Simulation summary

compound; symmetry; functional; remark; ΔEf [eV atom⁻¹]
C₄H₉N₇; P2₁/m; HSE06+D3(BJ); -; -0.02
Co4 Fe8 Ge3 Sn1; P4̄3m; AM05; doubtful: it includes the strain energy of another functional's geometry; -0.14
Ag2 S3; R3̄m; PET-MAD-S 1.6 (machine-learned potential); doubtful: it includes the strain energy of another functional's geometry; 0.21
B4 Cr1 Cu1 Nb4; P4/m; rev-vdW-DF2; -; -0.61
Al4 N1 Sb3; Cm; BLYP; -; -0.37
Co4 Pb1 Sc5; P4/mmm; PET-OMat-S (machine-learned potential); -; -0.36
Al2 Ru1; Cmcm; GGA-PBEsol; -; -0.61
Br2 H1 In1; I4/mcm; r²SCAN; -; -0.59
ordered Ta₀.₈Nb₀.₂Mo; P4/mmm; HSE; doubtful: it includes the strain energy of another functional's geometry; -0.20
Cd1 Mg4 S6 Zn1; P2/m; GGA-PBEsol; -; -1.17
C4 Cr4 N1 W1; R3̄m; GGA-PBEsol; -; 0.01
CaBi2ZrO6; R3; MS2; doubtful: it includes the strain energy of another functional's geometry; -2.38